Simulation summary

Calculations on IrRu2TiO8 (P2/m) with DFT-PBE yield a formation enthalpy of -1.45 eV/atom.
Calculations on AlBN2(0 1 0) surface (Pmc21) (20.1 Å film) with TPSS yield a calculated band gap of 2.15 eV.
With DFT (LDA), we obtain for Cs2GeCl6(1 1 1) surface (Fm-3m) (5.7 Å film) a surface energy per unit area of 0.13 J m-2.
With DFT-PBE, we obtain for the point defect V_Ca^0 in CaFCl (P63/mmc) (24-atom cell) a mean radial displacement of the defect's first coordination shell (positive outward) of 0.348 Å and a displacement d_max of the most displaced host atom of 0.348 Å.
Calculations on the point defect Rb_Cs (12-fold site) in CsSi (I41/acd) (1 in 16) with DFT-PBEsol yield a unit cell dimension a of 11.17 Å, a cell parameter along the c axis of 18.20 Å, an average distance from the dopant site to its 12 nearest neighbors of 3.784 Å and an atomic volume change ΔΩ/Ω_0 of -0.528 %.
With r²SCAN+rVV10, we obtain for rock salt TaC(1 1 0) surface (15.7 Å film) a work function Φ of 4.14 eV. Measurements on TaC (Fm-3m) find a work function of 3.8 eV.
With DFT-PBE, we obtain for HT-CoLiO2(11-20) surface (5.7 Å film) a surface energy per unit area of 2.00 J m-2.
Calculations on Ni3LiNa2O6 (P-1) with DFT-PBE yield an electronic density of states near the Fermi level (within about 0.4 eV) of 0.325 states/eV per atom, a spin polarization ratio near the Fermi energy of 81.85 % and a highest spin moment of any atom of 0.779 μ_B.
With LAK, we obtain for Hf2Zr2TiWN6 (C2) (remark: doubtful: it includes the strain energy of another functional's geometry) a formation enthalpy of -1.49 eV/atom.
With HSE06+D3(BJ), we obtain for a nanosheet of Sn3H (with Br for the outermost H) a calculated band gap of 0.00 eV.
With PW91, we obtain for ordered Ge0.0625Si0.9375 (Cm) a calculated maximum bandgap in the neighbourhood of the Fermi energy of 0.237 eV and a calculated energy of the lowest unoccupied state relative to the highest occupied state of 0.237 eV.
Calculations on the point defect O_i^0 in hexagonal ReB2 (54-atom cell, Re-rich) with MS2 (remark: doubtful: it includes the strain energy of another functional's geometry) yield a formation energy E_f of 2.82 eV.
Calculations on the (100) surface of ZrFePdSi2 (I-4m2) (5.8 Å film) with PBE+rVV10L (remark: doubtful) yield a work function Φ of 4.48 eV.
Calculations on a nanosheet of As2Se3 (P21/c) (1 layer) with DFT-HSE06 yield a calculated lowest direct band-gap energy E_dir of 2.480 eV. In experiments on bulk As2Se3 (phase not stated), the smallest direct gap is 2.2 eV (single crystal, optical absorption and photoconduction).
With r²SCAN+D3(BJ), we obtain for the point defect Ag_Au^0 (next to 6 Ag and 6 Au) in In2Ag3Au3 (P2) (32-atom cell) an electronic density of states near the Fermi level (within about 0.4 eV) of 0.276 states/eV per atom.
Calculations on a nanosheet of H2CrO2 (Cmc21) (2 layers) with r²SCAN+rVV10 (remark: not the ground state; doubtful) yield a directionally averaged hole effective mass (harmonic mean) of 1.878 m_0.